Q: What does rev-vdW-DF2 give for NiCp(NO) adsorbed on Ni/Si-terminated NiSi(111) precovered with 1.9 (Cp) per nm² (slab area 1.54 × 10⁻¹⁴ cm² per cell)?
A: The shortest adsorbate-to-substrate Ni–Si bond distance is 2.33 Å, the minimum Ni(ads)-Ni(surf) bond distance is 2.63 Å, the shortest adsorbate-to-substrate N–Si bond distance is 1.80 Å, the shortest adsorbate-to-substrate O–Si bond distance is 1.81 Å, the longest Ni–C bond in the adsorbed species is 2.19 Å and the maximum C-C bond length within the adsorbate is 1.45 Å.